DFT results

Q: What does BEEF-vdW on rev-vdW-DF2 geometries give for an ordered monolayer of the phosphonic acid C8H19O3P (R-PO(OH)2 → RPO3H* + ½ H2, R = octyl) on bare Al(111) (4.15 molecules per nm², 2 per cell) (remark: this kind of calculation missed its lab check; such changes were mostly too negative; a thicker slab binds a little more weakly)?
A: The work function change upon coating is -1.72 eV.

Task: estimate the rev-vdW-DF2 result for an ordered monolayer of the phosphonic acid C12H27O3P (R-PO(OH)2 → RPO3* + H2, R = dodecyl) on Ag(111) (clean surface) (molecules packed at 3.97 per nm², 2 to a cell) (remark: this kind of calculation missed its lab check; such changes were mostly too negative).
Answer: work function change upon coating 0.51 eV

Task: estimate the optB88-vdW on rev-vdW-DF2 geometries result for an ordered monolayer of the carboxylic acid C7HF5O2 (R-COOH → RCOO* + H*, R = pentafluorophenyl, H* on a surface anion) on adsorbate-free rutile-type TiO₂(110) (molecules packed at 3.49 per nm², 2 to a cell) (remark: this kind of calculation missed its lab check; sensitive to the slab's thickness; such changes were mostly too negative).
Answer: vacuum level shift ΔE_vac on coating, excluding band bending 0.09 eV

Task: estimate the BEEF-vdW on rev-vdW-DF2 geometries result for an ordered monolayer of the phosphonic acid C11H26NO3P (R-PO(OH)2 → RPO3H* + ½ H2, R = 11-aminoundecyl) on pristine (110) face of RuAl (molecules packed at 3.19 per nm², 2 to a cell) (remark: this kind of calculation missed its lab check; r2SCAN+rVV10's magnetism here may be an artefact; such changes were mostly too negative).
Answer: work function change upon coating -1.63 eV

Task: estimate the BEEF-vdW on rev-vdW-DF2 geometries result for an ordered monolayer of the amine C18H39N (R-NH2 → RNH2*, R = octadecyl) on Au(111) (clean surface) (molecules packed at 3.92 per nm², 2 to a cell) (remark: this kind of calculation missed its lab check; such changes were mostly too negative; without the herringbone reconstruction; not every molecule is bonded to the surface).
Answer: work function change upon coating -1.97 eV

Q: What does rev-vdW-DF2 give for an ordered monolayer of the amine C10H6F17N (R-NH2 → RNH2*, R = 1H,1H,2H,2H-perfluorodecyl) on Ti(0001) (clean surface) (molecules packed at 2.25 per nm², 1 to a cell) (remark: this kind of calculation missed its lab check; r2SCAN+rVV10's magnetism here may be an artefact; such changes were mostly too negative; without spin, though the layer may be magnetic)?
A: The work function change upon coating is -1.04 eV.

Q: What does optB88-vdW on rev-vdW-DF2 geometries give for an ordered monolayer of the carboxylic acid C5H10O2 (R-COOH → RCOO* + ½ H2, R = butyl) on pristine (100) face of TiC (molecules packed at 3.57 per nm², 1 to a cell) (remark: this kind of calculation missed its lab check; such changes were mostly too negative; noisy by about 0.05 eV)?
A: The work function change upon coating is -0.30 eV.

Q: What does optB88-vdW on rev-vdW-DF2 geometries give for an ordered monolayer of the phosphonic acid C12H27O3P (R-PO(OH)2 → RPO3H* + H*, R = dodecyl, H* on a surface anion) on pristine (100) face of MgO (molecules packed at 3.25 per nm², 2 to a cell) (remark: this kind of calculation missed its lab check; such changes were mostly too negative)?
A: The vacuum level shift ΔE_vac on coating, excluding band bending is 1.06 eV.

Q: What does optB88-vdW on rev-vdW-DF2 geometries give for an ordered monolayer of the thiol C6HF5S (R-SH → RS* + ½ H2, R = pentafluorophenyl) on Ni(111) (clean surface) (molecules packed at 3.85 per nm², 2 to a cell) (remark: this kind of calculation missed its lab check; such changes were mostly too negative; noisy by about 0.05 eV)?
A: The work function change upon coating is -0.02 eV.

Q: What does BEEF-vdW on rev-vdW-DF2 geometries give for an ordered monolayer of the alcohol C8H18O (R-OH → RO* + H*, R = octyl, H* on a surface anion) on bare monoclinic ZrO2(-111) (2.25 molecules per nm², 1 per cell) (remark: this kind of calculation missed its lab check; such changes were mostly too negative)?
A: The vacuum level shift ΔE_vac on coating, excluding band bending is -0.97 eV.

Q: What does optB88-vdW on rev-vdW-DF2 geometries give for an ordered monolayer of the carboxylic acid C5H10O2 (R-COOH → RCOO* + ½ H2, R = butyl) on Rh(111) (clean surface) (molecules packed at 4.02 per nm², 1 to a cell) (remark: this kind of calculation missed its lab check; such changes were mostly too negative; noisy by about 0.05 eV)?
A: The work function change upon coating is -1.52 eV.

Q: What does BEEF-vdW on rev-vdW-DF2 geometries give for an ordered monolayer of the aminosilane C14H16F17NSi (O-H* + R-SiMe2(NMe2) → O-SiMe2R* + HNMe2, R = 1H,1H,2H,2H-perfluorodecyl) on α-Al₂O₃(11̄02), hydroxylated with 4.1 singly coordinated (terminal) OH and 4.1 bridging OH per nm² (molecules packed at 2.74 per nm², 2 to a cell) (remark: this kind of calculation missed its lab check; such changes were mostly too negative)?
A: The vacuum level shift ΔE_vac on coating, excluding band bending is 1.00 eV.

Task: estimate the BEEF-vdW on rev-vdW-DF2 geometries result for an ordered monolayer of the phosphonic acid C8H19O3P (R-PO(OH)2 → RPO3H* + H*, R = octyl, H* on a surface anion) on bare tetragonal SrTiO3(001), TiO2-ended (molecules packed at 3.3 per nm², 1 to a cell) (remark: this kind of calculation missed its lab check; such changes were mostly too negative).
Answer: vacuum level shift ΔE_vac on coating, excluding band bending -0.85 eV

Q: What does rev-vdW-DF2 give for an ordered monolayer of the carboxylic acid C13H26O2 (R-COOH → RCOO* + H*, R = dodecyl, H* on a surface anion) on bare rutile GeO2(110) (4.2 molecules per nm², 3 per cell) (remark: this kind of calculation missed its lab check; sensitive to the slab's thickness; such changes were mostly too negative; protons moved, so the layer isn't quite the equation's product)?
A: The vacuum level shift ΔE_vac on coating, excluding band bending is -2.49 eV.

Task: estimate the BEEF-vdW on rev-vdW-DF2 geometries result for an ordered monolayer of the thiol C4H10S (R-SH → RS* + ½ H2, R = butyl) on clean θ-TaN(0001) (Ta-terminated) (molecules packed at 5.38 per nm², 2 to a cell) (remark: this kind of calculation missed its lab check; such changes were mostly too negative).
Answer: work function change upon coating -2.50 eV

Task: estimate the r²SCAN+rVV10 on rev-vdW-DF2 geometries result for an ordered monolayer of the amine C12H27N (R-NH2 → RNH2*, R = dodecyl) on bare hexagonal La2O3(0001) (2.99 molecules per nm², 2 per cell) (remark: this kind of calculation missed its lab check; such changes were mostly too negative).
Answer: vacuum level shift ΔE_vac on coating, excluding band bending -1.12 eV